First-principles data

CdMg7O8 (P3m1)
functional: BEEF-vdW
formation energy: -2.53 eV per atom